DFT results

We ran ωB97M-V/SMD//B3LYP-D4 with no outer waters on aqueous [TiOCl2(OH)2]²⁻ (distorted trigonal bipyramidal, singlet) and found that its minimum Ti–Cl Wiberg bond order is 0.43, its Ti–Cl Wiberg bond index (highest value) is 0.56, its Ti–oxo bond order (Wiberg) is 1.74 and its Ti-OH bond order (Wiberg) is 0.68.